Crystal & Space group & System & Theory & Remark & Result & experiment \\
\hline
monoclinic AuIn4 & C2/m & - & DFT-PBEsol & - & mean distance between the gold site and the 6 closest atoms 2.802 angstrom & - \\
naquite (FeSi) & - & uniaxial [001] strain of -2% & GW (G₀W₀@PBE) & doubtful: the step to a band edge, which was taken from another method's bands, may not hold here & calculated VBM–CBM gap 0.18 eV & unstrained FeSi (B20, P213): band gap 0.05 eV (at low temperature, approximate) \\
orthorhombic BaPbTi2O6 & Amm2 & uniaxial [001] strain of -1.6% & MACE-MPA-0 (machine-learned potential) & - & cell volume per atom 13.1 Å³/atom & - \\
WHf3Se2Te6 & P3m1 & - & r²SCAN+rVV10 & - & mean density of states in a window of roughly ±0.4 eV centred on EF 0.280 states/eV per atom & - \\